Q: What does r2SCAN+D3(BJ) give for the (001) facet of CaF₆In (space group Fm3̄m) (12.9 Å thick)?
A: The electron work function is 10.06 eV.

Task: estimate the EV93 result for the (110) facet of BaScZn₂ (space group P4/mmm) (5.0 Å thick).
Answer: electron work function 2.48 eV